DFT results

HSE06 on r2SCAN geometries gives a Zn atom (with a share of the trapped electrons; neighbours O at 1.97, 1.97 and 2.07 Å; nearest metal Zn at 2.52 Å; 2.16 Å from the defect) at interstitial H (charge -1; as a hydroxyl; nearest metals Zn at 2.2 Å, Zn at 2.4 Å, Zn at 2.4 Å, Zn at 2.4 Å and Zn at 2.4 Å) in amorphous In-Zn-O with In:Zn = 1:3 (remark: such values missed their lab check; a learned potential made the glass; it may ionize in a larger cell; metals trap two of the electrons, and in HSE06 such forms are almost never as stable as charge +1) a ⁶⁷Zn quadrupole coupling C_Q (eQV_zz/h) of 28.0 MHz and an electric field gradient asymmetry parameter of 0.19.
B2GP-PLYP-D3(BJ)//ωB97X-D3(BJ) gives the gas-phase DEA reaction C₂H₅ + e⁻ → CH₃CH⁻ + H (parent molecule: ethyl radical) (remark: not checked against measurements) a thermochemical onset at 0 K of 4.27 eV.
HSE06-D3(BJ)//r2SCAN+rVV10 with a CCSD(T) cluster correction predicts that the etch step (*O)4Si + H2O(g) → (*O)3Si(OH) + *OH (H2O breaking the Si-O back bond) on bare α-quartz SiO2(0001), closed by siloxane bridges (supercell cross-section 1.44 nm²) (remark: r2SCAN+rVV10 missed its lab check on barriers; a higher saddle may lie on the way) has an activation energy from the adsorbed state of 2.68 eV, a transition-state energy relative to the separated reactants of 2.50 eV and an Ea,rev (from an intermediate) of 0.64 eV.
r2SCAN+rVV10 predicts that an Sc_Al + O_N complex at the (101̄0)-plane 180° domain wall in wurtzite AlN ({10-10} inversion domain boundary, IDB* structure, charge state q = +1, defect at (0.333, 0.667, 0) and (0.667, 0.333, 0) in fractions of the nonpolar parent cell, defect coverage one per 93 Å²) has a shortest O bond length in the preferred domain of 1.90 angstrom and a Bader atomic charge of O in the domain where it is most stable of -1.72 e.
a collision-limit estimate on CCSD(T)//PBE0-D3(BJ) gives the gas-phase reaction BF3 → BF2 + F (remark: not checked against measurements) a log10 of the upper limit to the high-pressure-limit rate constant (s⁻¹) at 200 °C of -60.5, a log10 of the upper limit to the high-pressure-limit rate constant (s⁻¹) at 300 °C of -46.8 and a log10 of the upper limit to the high-pressure-limit rate constant (s⁻¹) at 400 °C of -37.2.
PBE0-D3(BJ)/SMD//B3LYP-D4 gives the aqueous oxidation of the Ge-Si bond of Ge(SiH3)(OH)2-SiH3 (a cluster model of SiGe) by HO2⁻ (no further explicit waters, etchant at 1 mol/L, multistep oxidation) (remark: this method missed its lab check; no saddle was found, so a constrained structure stands in for it; with so few waters the separated reactants lie too high, so the etchant seems too reactive) a Gibbs energy at 25 °C of the second transition state, where the germanium–silicon bond breaks, referenced to infinitely separated reactants of -17.1 kJ mol⁻¹.
DFT-LDA predicts that polar orthorhombic (Pca21) Hf0.5Zr0.5O2 with Si on 6.25% of the cation sites and uncompensated vacancies on 3.12% of the O sites (stress-free, one quasi-random Hf15Zr15Si2O62 cell, uniform polarization reversal with oxygen crossing the cation planes, through Pbcm) (remark: not checked against measurements; the polar phase is strongly distorted) has a polarization switching barrier of 181.3 meV per formula unit, a total energy change on polarization reversal with the dopant configuration frozen of 31.8 meV per formula unit and a ferroelectric polarization Ps along c, half of the total reversal 2P_s of 77.0 μC/cm².
r2SCAN-D4//ωB97X-D3(BJ) predicts that gaseous AlBr2I (name: dibromoiodoaluminium) has an adiabatic ionization potential of 9.63 eV.
RPBE predicts that an isolated ruthenium adatom at a B step on Ru(0001) (remark: functionals disagree on its spin) has an E(step foot) − E(terrace) of -0.489 eV.
scalar-relativistic Hartree-Fock gives an isolated pair of neutral Xe and Bi atoms (lowest electronic state found, relative to the separate atoms) (remark: not checked against measurements) an interatomic potential energy U(r) at r = 0.4 Å of 9453.0 eV, an interatomic potential energy U(r) at r = 0.45 Å of 6672.4 eV, an interatomic potential energy U(r) at r = 0.5 Å of 4874.9 eV, an interatomic potential energy U(r) at r = 0.6 Å of 2750.6 eV, an interatomic potential energy U(r) at r = 0.7 Å of 1618.6 eV and an interatomic potential energy U(r) at r = 0.8 Å of 1006.6 eV.
LAK gives AgHf [P4/nmm] (crystal structure from r2SCAN) a ballistic conductance per unit area across the (001) plane of 0.377 ×10¹⁵ S/m², a ballistic conductance per unit area across the (100) plane of 0.573 ×10¹⁵ S/m², a ballistic conductance per unit area across the (110) plane of 0.552 ×10¹⁵ S/m², a ballistic conductance per unit area across the (101) plane of 0.544 ×10¹⁵ S/m² and a ballistic conductance per unit area across the (111) plane of 0.538 ×10¹⁵ S/m².
r2SCAN ΔSCF on r2SCAN+rVV10 geometries predicts that a surface Zn atom (bonded to 4 O; 2.6 Å below the adsorbate-free surface's top heavy atom) beside the adsorbed product of the step O-H* + O-Mg(C5H5)* → (O)2Mg* + CpH (earlier: MgCp2 binds at O-H and loses Cp as CpH) on amorphous InGaZnO4 with 6.9 OH per nm² (coverage 0.86 per nm²) (remark: its lab check passed, but had no case like this; one small patch, and a learned potential made the glass; the surface is metastable, as it has a lower form; the product may have lower forms) has a ΔBE(Zn 2p3/2) vs. the substrate peak of 0.51 eV, a Zn 2p3/2 initial-state shift vs. the substrate line of 0.29 eV and a final-state contribution to the Zn 2p3/2 core-level shift relative to the substrate peak of 0.22 eV.
DD-r2SCAN gives interstitial O in alpha-aluminium oxide (μ_tot(q = -1) = 1 μB, μ_tot(q = -2) = 0 μB) (remark: one charge is never the lowest (negative U); such barriers missed their lab check, and real ones can be far lower) a classical electron trapping barrier from configuration-coordinate potential energy curves, defect charge -1 before capture of 0.48 eV, a Marcus barrier for conduction-band electron capture by the -1 charge state of 0.37 eV and an activation barrier for capture of a hole at charge -2, Marcus model of 0.23 eV.
optB88-vdW//rev-vdW-DF2 predicts that the reaction Rh(acac)(cod)* + O* → Rh(cyclo[CH2CH2CHCHCH2CHCHCH])(acac)* + OH* on Rh(211) (acac: acetylacetonate, cod: 1,5-cyclooctadiene) (remark: the same calculation in rev-vdW-DF2 missed its lab check; further bonds break past the saddle) has an E_act vs. separately adsorbed reactants of 1.41 eV.
ωB97M-V/SMD//B3LYP-D4 with no outer waters predicts that the aqueous conversion of [Fe(C3H4N2)(H2O)5]²⁺ (octahedral, quintet, ligand bound by 1 ring N, protonated at ring N) to [Fe(C3H4N2)(H2O)4]²⁺ (trigonal bipyramidal, quintet, ligand bound by 1 ring N, protonated at ring N) (balanced by liquid water; ligand, in any protonation state: imidazole) (remark: not checked against measurements) has a ΔG° at 25 °C of 10.6 kJ mol⁻¹.
r2SCAN+rVV10 predicts that a B atom (in B2H6; bonded to 3 H, and to Ge of the surface) of reacted B2H6 (rearranged) on Ge(100)-p(2×2) (clean, buckled dimers) (0.78 nm⁻² coverage) (remark: other products may be lower) has a B-H bond length (min) of 1.19 angstrom, a maximum B–H bond length of 1.33 angstrom, a r(B_ads–Ge_surf) of 2.08 angstrom and a height h above the top non-H atom of the adsorbate-free slab of 1.7 angstrom.
r2SCAN on r2SCAN+rVV10 geometries predicts that a vacuum-separated ZrO₂ (110) slab containing 8 cation planes and constructed from the non-centrosymmetric orthorhombic structure (space group Pca2_1) (pristine surfaces, 1×2 in-plane supercell, bulk polarization along c) (remark: not checked against measurements) has an E_surf (mean of both faces) of 1.65 J m⁻², a relative energy ΔE referenced to monoclinic P21/c bulk of 529.4 meV per cation, an energy of the uncleaved crystal above the bulk monoclinic phase (space group P21/c) of 50.0 meV per cation and an absolute electrostatic potential energy difference between the vacuum regions on either side of the slab of 0.00 eV.
GGA-PBEsol predicts that Si migration by the vacancy mechanism in monoclinic HfO2 [P21/c] (path: the lowest for long-range travel along one line, on Hf's site, paired with a vacancy of Hf, charge -4) (remark: a rival form or path lies close; not checked against measurements) has a lowest principal component of the activation elastic dipole tensor, transition state minus the orientation average of the ground state (positive if the crystal expands) of -31.7 eV, an intermediate principal value of the saddle-point elastic dipole tensor relative to the orientation-averaged ground state (positive = expansive) of -17.4 eV and a highest principal value of the activation elastic dipole tensor (saddle point minus orientation-averaged ground state, positive for expansion) of 0.1 eV.
LC-ωPBE-D3(BJ)/SMD//B3LYP-D4 predicts that the aqueous cleavage of the Si-O bond of Si(OH)-O at a corner of the cube Si8O12, whose other corners bear H (a cluster model of SiO2) by water (3 additional explicit water molecules, pure water, associative mechanism) (remark: this method missed its lab check; the change with temperature is unreliable) has a log₁₀(k_TST/s⁻¹) per bond (pure H₂O, 80 °C) of -2.9 and a log₁₀(k_TST/s⁻¹) per bond (pure H₂O, 160 °C) of -1.7.
LAK predicts that Al₃Pt₂ [P3̄m1] (crystal structure from r2SCAN) has a ballistic conductance per unit area across the (0001) plane of 0.314 ×10¹⁵ S/m², a ballistic conductance per unit area across the (101̄0) plane of 0.482 ×10¹⁵ S/m², a ballistic conductance per unit area across the (112̄0) plane of 0.485 ×10¹⁵ S/m² and a ballistic conductance per unit area across the (101̄1) plane of 0.437 ×10¹⁵ S/m².
dielectric-dependent range-separated hybrid r2SCAN gives a single S vacancy in suspended monolayer 2H-WS₂ subjected to 4% equibiaxial tension a favored charge state with the Fermi energy at the gap centre of 0.00 e, a maximum stable charge state of 0.00 e and a lower end of the range of stable charges of -1 e.
r2SCAN on r2SCAN+rVV10 geometries predicts that the reaction Si-O + H2 → Si-H + H-O of one molecule with one Si-O bond in amorphous HfSiO4 (at one 1.59 Å bond picked for a low transition state, with the attacked Si bonded to 4 O, and the leaving O to 1 Si and 1 Hf at an angle of 103° to the bond) (remark: the same calculation in r2SCAN+rVV10 missed its lab check on reaction energies; a learned potential made the glass; other bonds change too; the search is unsure in glasses with a metal; the attacked bond doesn't fully break) has a net reaction energy E_rxn (reference: molecule in vacuum and empty glass matrix, negative values favorable) of 0.64 eV.
GGA-PBEsol predicts that Cl at the fcc Cu Σ5 (210)[001] symmetric tilt GB (one solute per 0.86 nm² of boundary area) (remark: only its sign in r2SCAN was checked against measurements) has a Rice-Wang change in work of separation per solute atom, solute at its most stable site on either fracture surface (negative if embrittling) of -2.82 eV.
r²SCAN gives monoclinic (P21/c) ZrO2 with La on 6.25% of the cation sites, Ga on 6.25% of the cation sites and compensating vacancies on 3.12% of the O sites (stress-free, one quasi-random Zr28La2Ga2O62 cell) (remark: not checked against measurements) a mean optical dielectric constant of 4.74.